Calculated properties

Ti5AlSn2 (I4/mcm) / r²SCAN / states at Fermi level with spin-orbit coupling 0.87 per eV per atom
CaSc2Au3 (P4/mmm) / r²SCAN / states at Fermi level with spin-orbit coupling 0.54 per eV per atom
Pd2PtZn (P4/mmm) / r²SCAN / states at Fermi level with spin-orbit coupling 0.48 per eV per atom
HfFeZn11 (C2/m) / r²SCAN / states at Fermi level with spin-orbit coupling 0.29 per eV per atom / cohesive energy with spin-orbit coupling 2.14 eV/atom
Tl2Ga2Te3 (C2/m) / r2SCAN+rVV10 / states at Fermi level with spin-orbit coupling 0.02 per eV per atom
ZrVSn (P4/nmm) / r²SCAN / states at Fermi level with spin-orbit coupling 0.50 per eV per atom
CuAu5Bi4 (I4) / r²SCAN / states at Fermi level with spin-orbit coupling 0.47 per eV per atom
Ta4NbB6 (Cmmm) / r²SCAN / states at Fermi level with spin-orbit coupling 0.23 per eV per atom / cohesive energy with spin-orbit coupling 7.55 eV/atom
Sc4Bi3 (I-43d) / r2SCAN+rVV10 / states at Fermi level with spin-orbit coupling 0.33 per eV per atom
Ta3Nb6Pt (P21/m) / r²SCAN / states at Fermi level with spin-orbit coupling 0.86 per eV per atom / cohesive energy with spin-orbit coupling 6.76 eV/atom
Ta6W2Mo (C2/m) / r²SCAN / states at Fermi level with spin-orbit coupling 0.87 per eV per atom
V6RhPt (Pm-3) / r²SCAN / states at Fermi level with spin-orbit coupling 1.02 per eV per atom / cohesive energy with spin-orbit coupling 5.21 eV/atom
Sb (I41/amd) / r2SCAN+rVV10 / states at Fermi level with spin-orbit coupling 0.49 per eV per atom
Ir2InGa (P4/mmm) / r²SCAN / states at Fermi level with spin-orbit coupling 0.29 per eV per atom
Ca4Au5Si2 (P2/m) / r²SCAN / states at Fermi level with spin-orbit coupling 0.39 per eV per atom
Ra4Mo3O10 (Immm) / r2SCAN+U / states at Fermi level with spin-orbit coupling 0.22 per eV per atom
Ti5Nb5Sb6 (Amm2) / r²SCAN / states at Fermi level with spin-orbit coupling 0.57 per eV per atom
CsMnHfS3 (Cmcm) / r²SCAN / states at Fermi level with spin-orbit coupling 0.21 per eV per atom
Ag2Sn3Se6 (C2/m) / r²SCAN / states at Fermi level with spin-orbit coupling 0.26 per eV per atom
V6WSi (Pm-3) / r²SCAN / states at Fermi level with spin-orbit coupling 0.59 per eV per atom / cohesive energy with spin-orbit coupling 5.23 eV/atom
CsRhUS3 (Cmcm) / r2SCAN+rVV10 / states at Fermi level with spin-orbit coupling 0.38 per eV per atom
Hg2NbBr5 (I4mm) / r2SCAN+rVV10 / states at Fermi level with spin-orbit coupling 0.22 per eV per atom
Ba2MgPd4Sn3 (P-4m2) / r²SCAN / states at Fermi level with spin-orbit coupling 0.60 per eV per atom
LaAu5Ga2 (Immm) / r²SCAN / states at Fermi level with spin-orbit coupling 0.35 per eV per atom